First-principles data

Calculations on antisite strontium on the zinc sublattice (Sr_Zn) in Sr9Cu2Zn4O14 in C2/m, no. 12 (4i site at (0.4, 0, 0.46)) with r²SCAN with HSE06 band edges yield a unpaired electrons (charge +1) of 1 and a unpaired electrons (charge 0) of 0.00.

With r²SCAN with HSE06 band edges, we obtain for an arsenic vacancy defect (Vac_As) in marrite (AgPbAsS3) (in the growth limit that most favours this defect) a formation energy with Fermi level in mid gap of 1.02 eV.